Calculated properties

Ag3CuF8 (R-3m), zinc on the copper site (Zn_{Cu}), site fraction 1/4 / DFT (PBEsol) (remark: doubtful) / substitution energy E_sub: -2.0 eV
Fe5GaAl2 (I4/mmm), neutral missing aluminum atom (v_{Al}), 32-site supercell / r2SCAN meta-GGA (remark: doubtful: it relaxed to a cell whose proportions differ from the given one's by over 8%) / near-Fermi-level density of states (DOS, window half-width ≈ 0.4 eV): 0.626 states/eV per atom / electron spin polarization in an energy window around E_F: -42.01 % / total magnetic moment per cell: 49.19 μ_B / maximum local spin moment: 2.741 μ_B
Pt3Pd2Cu (P-3m1) / EAM (force field) / lowest zone-center optical phonon frequency (negative if imaginary): 39.97 cm^-1
Zr2RuGe2 (P4/mbm), neutral missing germanium atom (v_{Ge}), vs. pure elements, 30 atoms/cell / r2SCAN+rVV10+SOC (remark: doubtful: it includes the strain energy of another functional's geometry) / defect formation enthalpy ΔH_f: 3.5 eV